Calculated properties

We ran r2SCAN+rVV10 on the 119Sn Mössbauer parameters of Sn₅AuTe₄ (space group I4/mmm, no. 139) and found that its mean isomer shift δ with respect to CaSnO₃ or SnO₂ is 3.18 mm/s.
We ran r2SCAN+rVV10 on the 119Sn Mössbauer spectrum of Sn6PTe3S2 (space group C2/m) and found that its mean isomer shift δ with respect to CaSnO₃ or SnO₂ is 3.35 mm/s.
When the 119Sn Mössbauer parameters of cobalt distannide (space group Cmce, no. 64) is calculated with r2SCAN meta-GGA, the mean isomer shift δ with respect to CaSnO₃ or SnO₂ is 1.86 mm/s.
When the 119Sn Mössbauer parameters of Sn₃In₄Ba (space group P4/mmm, no. 123) is calculated with r2SCAN meta-GGA, the mean isomer shift δ with respect to CaSnO₃ or SnO₂ is 2.20 mm/s.